Crystal & Symmetry & Case & Functional & Remark & Result & experiment \\
\hline
chalcopyrite cadmium silicon diarsenide & - & - & r2SCAN meta-GGA & - & calculated band gap 1.09 eV & band gap = 1.6 eV (chalcopyrite, 298 K) \\
Mg2ZnO3 & No. 129 & +1.5% strain applied along the [100] axis & vdW-DF2 & - & volume 10.2 Å³ per atom & - \\
SiGe & No. 164 & - & GW (G₀W₀@HSE06) & - & calculated band gap 0.94 eV & Si0.5Ge0.5 (alloy, amorphous): optical gap = 1.45 eV (film, hydrogenated a-Si,Ge:H, about 50 at.% Ge, glow discharge, Tauc plot) \\
Al3InSb4 & P-43m & - & B3PW91 & doubtful: it includes the strain energy of another functional's geometry & energy of mixing from InSb and AlSb in the F-43m structure 5.910 meV/atom & - \\
ZrSn2S4Se2 & No. 156 & -1.5% strain applied along the [11-20] axis & rVV10 & - & energy relative to the unstrained cell 1.794 meV/atom; uniaxial stress, positive in tension -1.585 GPa & - \\
ZrTiCo2Cu2In2 & P-4m2 & -1.6% biaxial strain in the (110) plane & DFT (PBEsol) & - & density of states within about 0.2 eV of the Fermi level 0.918 states/eV per atom; energy relative to the unstrained cell 3.857 meV/atom; mean in-plane stress, positive in tension -2.462 GPa & - \\
MgZnSi2As4 & Pc & - & mTASK & - & mean electron effective mass 0.33 electron masses & - \\
Rb2HOCl & No. 11 & - & DFT-LDA & - & mean electronic relative permittivity 2.492; long-wavelength refractive index (mean over directions) 1.579 & - \\